Simulation summary

Q: What does a learned potential, on a structure that the potential relaxed and DFT didn't give for Sr4Bi4WO13 (P4/m)?
A: The mean atomic volume of the structure optimised with a machine-learned potential and not with DFT is 20.00 Å³ per atom, the MLIP formation energy (MLIP-relaxed structure, no DFT relaxation) is -2.122 eV/atom and the machine-learned force field energy above the hull of competing phases (MLFF-optimised geometry, not optimised by DFT) is 122 meV per atom.

Q: What does a learned potential, on a structure that the potential relaxed and DFT didn't give for Ca₇La₁₆BeSn₈O₄₈ (P1, #1)?
A: The mean atomic volume of the structure optimised with a machine-learned potential and not with DFT is 14.02 Å³ per atom, the MLIP formation energy (MLIP-relaxed structure, no DFT relaxation) is -3.189 eV/atom and the machine-learned force field energy above the hull of competing phases (MLFF-optimised geometry, not optimised by DFT) is 24 meV per atom.

Task: estimate the a learned potential, on a structure that the potential relaxed and DFT didn't result for Ca₃BiCu₁₂O₁₆ (calcium bismuth copper oxide) (Fm3̄, #202).
Answer: mean atomic volume of the structure optimised with a machine-learned potential and not with DFT 10.85 Å³ per atom, MLIP formation energy (MLIP-relaxed structure, no DFT relaxation) -1.219 eV/atom and machine-learned force field energy above the hull of competing phases (MLFF-optimised geometry, not optimised by DFT) 52 meV per atom

Task: estimate the a learned potential, on a structure that the potential relaxed and DFT didn't result for BiPdTe (bismuth palladium telluride) (P6₃/mmc, #194).
Answer: mean atomic volume of the structure optimised with a machine-learned potential and not with DFT 24.49 Å³ per atom, MLIP formation energy (MLIP-relaxed structure, no DFT relaxation) -0.076 eV/atom and machine-learned force field energy above the hull of competing phases (MLFF-optimised geometry, not optimised by DFT) 293 meV per atom

Task: estimate the a learned potential, on a structure that the potential relaxed and DFT didn't result for WMoN₃ (tungsten molybdenum nitride) (P6₃mc, #186).
Answer: mean atomic volume of the structure optimised with a machine-learned potential and not with DFT 10.82 Å³ per atom, MLIP formation energy (MLIP-relaxed structure, no DFT relaxation) 0.014 eV/atom and machine-learned force field energy above the hull of competing phases (MLFF-optimised geometry, not optimised by DFT) 404 meV per atom

Q: What does a learned potential, on a structure that the potential relaxed and DFT didn't give for Sc₄RuCl₆ (scandium ruthenium chloride) (Pbam, #55)?
A: The mean atomic volume of the structure optimised with a machine-learned potential and not with DFT is 24.79 Å³ per atom, the MLIP formation energy (MLIP-relaxed structure, no DFT relaxation) is -1.866 eV/atom and the machine-learned force field energy above the hull of competing phases (MLFF-optimised geometry, not optimised by DFT) is 54 meV per atom.

Q: What does a learned potential, on a structure that the potential relaxed and DFT didn't give for Ti₃Al₂Si (titanium aluminum silicide) (Cmcm, #63)?
A: The mean atomic volume of the structure optimised with a machine-learned potential and not with DFT is 15.73 Å³ per atom, the MLIP formation energy (MLIP-relaxed structure, no DFT relaxation) is -0.432 eV/atom and the machine-learned force field energy above the hull of competing phases (MLFF-optimised geometry, not optimised by DFT) is 123 meV per atom.

Task: estimate the a learned potential, on a structure that the potential relaxed and DFT didn't result for NaZr₉N₆S₆ (P6̄2m, #189).
Answer: mean atomic volume of the structure optimised with a machine-learned potential and not with DFT 16.47 Å³ per atom, MLIP formation energy (MLIP-relaxed structure, no DFT relaxation) -1.769 eV/atom and machine-learned force field energy above the hull of competing phases (MLFF-optimised geometry, not optimised by DFT) 95 meV per atom

Task: estimate the a learned potential, on a structure that the potential relaxed and DFT didn't result for LaY2W2N7 (Cmc21).
Answer: mean atomic volume of the structure optimised with a machine-learned potential and not with DFT 13.10 Å³ per atom, MLIP formation energy (MLIP-relaxed structure, no DFT relaxation) -1.161 eV/atom and machine-learned force field energy above the hull of competing phases (MLFF-optimised geometry, not optimised by DFT) 24 meV per atom

Q: What does a learned potential, on a structure that the potential relaxed and DFT didn't give for Mg₂Ti₇O₂N₇ (I4/mmm, #139)?
A: The mean atomic volume of the structure optimised with a machine-learned potential and not with DFT is 9.39 Å³ per atom, the MLIP formation energy (MLIP-relaxed structure, no DFT relaxation) is -2.052 eV/atom and the machine-learned force field energy above the hull of competing phases (MLFF-optimised geometry, not optimised by DFT) is 39 meV per atom.

Task: estimate the a learned potential, on a structure that the potential relaxed and DFT didn't result for ScHf₃N₄Te₂ (P3̄m1, #164).
Answer: mean atomic volume of the structure optimised with a machine-learned potential and not with DFT 16.35 Å³ per atom, MLIP formation energy (MLIP-relaxed structure, no DFT relaxation) -1.573 eV/atom and machine-learned force field energy above the hull of competing phases (MLFF-optimised geometry, not optimised by DFT) 51 meV per atom

Q: What does a learned potential, on a structure that the potential relaxed and DFT didn't give for ZrTi₅N₅ (zirconium titanium nitride) (Cm, #8)?
A: The mean atomic volume of the structure optimised with a machine-learned potential and not with DFT is 10.72 Å³ per atom, the MLIP formation energy (MLIP-relaxed structure, no DFT relaxation) is -1.691 eV/atom and the machine-learned force field energy above the hull of competing phases (MLFF-optimised geometry, not optimised by DFT) is 33 meV per atom.

Task: estimate the a learned potential, on a structure that the potential relaxed and DFT didn't result for Hf₁₅Pd₂Ge₉ (hafnium palladium germanide) (P6₃/mmc, #194).
Answer: mean atomic volume of the structure optimised with a machine-learned potential and not with DFT 18.54 Å³ per atom, MLIP formation energy (MLIP-relaxed structure, no DFT relaxation) -0.716 eV/atom and machine-learned force field energy above the hull of competing phases (MLFF-optimised geometry, not optimised by DFT) 75 meV per atom

Task: estimate the a learned potential, on a structure that the potential relaxed and DFT didn't result for Sc₂V₂WN (scandium vanadium tungsten nitride) (P4/nmm, #129).
Answer: mean atomic volume of the structure optimised with a machine-learned potential and not with DFT 14.76 Å³ per atom, MLIP formation energy (MLIP-relaxed structure, no DFT relaxation) -0.651 eV/atom and machine-learned force field energy above the hull of competing phases (MLFF-optimised geometry, not optimised by DFT) 89 meV per atom

Task: estimate the a learned potential, on a structure that the potential relaxed and DFT didn't result for the W-Ga compound W₂Ga (Cmcm, #63).
Answer: mean atomic volume of the structure optimised with a machine-learned potential and not with DFT 16.31 Å³ per atom, MLIP formation energy (MLIP-relaxed structure, no DFT relaxation) 0.163 eV/atom and machine-learned force field energy above the hull of competing phases (MLFF-optimised geometry, not optimised by DFT) 202 meV per atom

Q: What does a learned potential, on a structure that the potential relaxed and DFT didn't give for OsTa₅S₃ (osmium tantalum sulfide) (P2/c, #13)?
A: The mean atomic volume of the structure optimised with a machine-learned potential and not with DFT is 16.60 Å³ per atom, the MLIP formation energy (MLIP-relaxed structure, no DFT relaxation) is -0.679 eV/atom and the machine-learned force field energy above the hull of competing phases (MLFF-optimised geometry, not optimised by DFT) is 149 meV per atom.